Simulation summary

harmonic transition-state theory on optB88-vdW//rev-vdW-DF2 run on reaction Ru(tmm)(CO)3* → Ru(CH2C(CH)CH2)(CO)3* + H* on Ru(0001) precovered with 10.1 H per nm², 1.59 nm² cell, tmm: trimethylenemethane (remark: the same calculation in rev-vdW-DF2 missed its lab check on clean surfaces' barriers; an adsorbed state may be short-lived; the search may have missed a lower arrangement of the layer; may be too fast, as any rise to the separated fragments isn't counted) finished: log10 of the forward rate constant in s⁻¹ at 200 °C = 11.5, log10 of the forward rate constant in s⁻¹ at 300 °C = 11.8, log10 of the forward rate constant in s⁻¹ at 400 °C = 12.1